Simulation summary

Crystal	System	Theory	Remark	Result
Ir(111) surface with a 1/4 ML (2×2) oxygen overlayer in fcc hollow sites	surface O atom (bonded to H, and to Si of the adsorbate; 2.0 Å above the adsorbate-free surface's top heavy atom) beside reacted SiH2I2 (split into HISi (on Ir and O), OH (with O from the slab, with no bond to the surface) and I (on Ir)), coverage 0.98 × 10¹⁴ cm⁻²	r²SCAN+rVV10	other products may be lower	internuclear distance of the oxygen-hydrogen bond 0.96 Å; bond length between surface O and adsorbate Si 1.64 Å
a single Ir adatom on Ru(10-10)	-	r²SCAN+rVV10	this method missed its lab check on metal adatoms; the slab's magnetism may be an artefact	adsorption energy referenced to the isolated gas-phase atom (negative if bound) -6.755 eV
B at the (310)[001] Σ5 STGB of bcc Mo	interstitial, 6.37 solute atoms/nm²	DFT-r2SCAN	the solute changed the boundary's structure	minimum B–Mo separation 2.30 Å; net Bader charge of the B solute atom -1.09 e; grain boundary expansion relative to the clean boundary, measured along the boundary normal 0.21 Å
the aqueous cleavage of the Sn-O bond of Sn(CH3)(OH)2-OSn(OH)2CH3 (a cluster model of a tin-oxo resist) by H2SO4	3 further explicit waters, etchant at 1 mol/L, its parts already together, a path on which the metal first binds the new group	PBE0-D3(BJ)/SMD//B3LYP-D4	this method missed its lab check; the change with temperature is unreliable; the metal has fewer neighbors than in many solids, so may react far more easily than its film; the metal may hold too few waters; ωB97M-V's barriers on metals are below measured ones; forms with a further bridge, which can be much lower, were left out	log10 of the Eyring rate constant per bond (s⁻¹) at 80 °C and 1 M preassociated etchant 9.0; log10 of the Eyring rate constant per bond (s⁻¹) at 160 °C and 1 M preassociated etchant 9.6
w-AlN:Gd with Gd at 8.33% of cation sites	(0001) film, ε_xx = ε_yy = +1%, single SQS cell (Al44Gd4N48)	r²SCAN+rVV10	-	density 3.882 g/cm³; effective polar phonon frequency for E ⊥ c 617 cm⁻¹; effective polar phonon frequency parallel to c 554 cm⁻¹
normal spinel magnesium aluminate	Fe substituting for Mg, Δμ_i = 0 for all elements, relative to the elemental phases	DFT-HSE06	a hybrid suits this metal reservoir poorly; not checked against measurements	defect formation energy at mid-gap 2.60 eV; most stable charge state with the Fermi level at midgap 0.00 e; formation energy E_f of the defect with charge +1 for a Fermi level at the top of the valence band -0.80 eV; formation energy E_f of the defect with charge 0 for a Fermi level at the top of the valence band 2.60 eV; formation energy E_f of the defect with charge -1 for a Fermi level at the top of the valence band 9.49 eV
germanium-I	C substitutional paired with an interstitial H atom, μ_tot(q = 0) = 1 μB, μ_tot(q = -1) = 0 μB, q = -1 in a metastable atomic configuration	DD-r²SCAN	such values missed their lab check	vertical photoionization energy for electron emission from charge state -1 0.41 eV; vertical luminescence energy for valence-band hole capture, initial defect charge -1 0.29 eV
gas-phase reaction TeBr2 → TeBr + Br	-	PBE0-D3(BJ)	spin-orbit coupling is treated only roughly	bond dissociation enthalpy at 298 K 204.4 kJ mol⁻¹; ΔrS(298 K, 1 bar) 114 J/(mol K)